Calculated properties

wurtzite zinc monoxide in P63mc, hexagonal by PET-MAD-S 1.6 (machine-learned potential) → mean lattice thermal conductivity at 300 K 52.87 W/(m K), lattice thermal conductivity across the c axis at 300 K 48.18 W/(m K), lattice thermal conductivity along the c axis at 300 K 62.26 W/(m K), mean lattice thermal conductivity at 300 K with a single isotope of each element 59.36 W/(m K); vs measured: thermal conductivity 60 W/(m K) (ceramic, 298 K, 0.5% porosity), thermal conductivity 60 W/(m K) (wurtzite, in the basal plane), thermal conductivity 54 W/(m K) (single crystal, along c, 300 K)
Hf3GeO8 in Pmmm, orthorhombic by PET-OMat-S (machine-learned potential) → mean lattice thermal conductivity at 300 K 10.21 W/(m K), mean lattice thermal conductivity at 300 K with a single isotope of each element 10.26 W/(m K)